Calculations on trigonal HfGeSi2O8 [P3] with DFT (LDA) yield a computed minimum direct energy gap of 4.516 eV.
Calculations on monoclinic indium(I) selenide [C2/m] ((100)-plane biaxial strain: -1.2%) with DFT (PBEsol) yield an average DOS within approximately ±0.2 eV of the Fermi level of 0.206 states/eV per atom, an energy difference ΔE with respect to the unstrained lattice of 1.131 meV per atom and an average in-plane stress (tensile positive) of -0.469 GPa.
Calculations on rhombohedral CS14 [R-3m] (1.5 GPa) with HSE06+D3(BJ) yield a computed VBM–CBM gap of 3.3 eV.
With r2SCAN+D3(BJ), we obtain for C6H14N2Te10 [P-1] a B_0 of 13 GPa.
Calculations on monoclinic Co5Pd2Ni5 [C2/m] with EAM (force field) yield an isotropic shear modulus μ (Hill approximation) of 62.17 GPa, an E_VRH of 166.0 GPa, a Hill-averaged Poisson ratio of 0.335, an aggregate compressional wave velocity V_P of 5.158 km s⁻¹, a polycrystalline shear wave velocity of 2.569 km s⁻¹ and an elastic-constant Debye temperature T_D of 377.3 K.
Calculations on orthorhombic Ir2Co3PtAl2 [Pmmm] with DFT (PBEsol) yield a lowest zone-center optical phonon frequency (negative if imaginary) of 88.08 cm-1.
With DFT (r2SCAN), we obtain for monoclinic Cd2HfZrN4 [P2/m] an elastic-constant Debye temperature T_D of 404.8 K.
Calculations on orthorhombic Sc4Sn3Ge [Pmm2] (uniaxial strain ∥ [001]: -3%) with DFT (r2SCAN) yield a maximum distance from Sn to its first-shell neighbors of 3.185 Å and an average Poisson strain of 0.528 %.